[rev-vdW-DF2] WSSe (P3m1): V/N = 19.5 Å^3/atom
[DFT-PBEsol] ordered Cd0.2Zn0.8S (I-4m2, tetragonal): directional harmonic mean hole mass ⟨1/mh*⟩⁻¹ = 0.349 m₀
[GLLB-SC] tetragonal WO3 (P4/nmm, tetragonal), [001]–[110] shear strain: +4.5% (remark: doubtful): directional harmonic mean hole mass ⟨1/mh*⟩⁻¹ = 1.677 m₀
[DFT-PBEsol] HInO2 (Pmn21), +3% uniaxial strain along [001]: d_max from O to its first coordination shell = 1.432 Å, mean lateral strain ε_lat = -0.825 %
[PBE+U] KPtFeF5 (Imma): length of lattice vector a = 6.432 Å, lattice parameter b = 7.438 Å, c-axis length = 10.85 Å
[DFT-PBE] NaSr2CBr (P4mm), +0.75% uniaxial strain along [100]: V/N = 30.8 Å^3/atom
[DFT (LDA)] Na4B2O5 (C2/c, monoclinic), under biaxial strain of +2% in the (100) plane: calculated smallest direct gap = 3.305 eV
[revPBE+D3(BJ)] ordered Ge0.5Si0.5O2 (Cmmm, orthorhombic), +1.6% axial strain in the [100] direction: V/N = 8.8 Å^3/atom
[DFT-r2SCAN] ordered W0.25Mo0.75Si2 (C2/m, monoclinic), under biaxial strain of -0.8% in the (001) plane: d_max from Si to its first coordination shell = 2.627 Å, out-of-plane strain normal to (001) = 0.356 %
[DFT-PBE] Zr2AlN (P63/mmc, hexagonal): V/N = 16.5 Å^3/atom
[DFT-PBE] Ge5HfN8 (F-43m, cubic): V/N = 10.9 Å^3/atom
[PBE+U] Gd6WO12 (R-3, rhombohedral): maximum spin magnetic moment on a single atom = 6.840 μB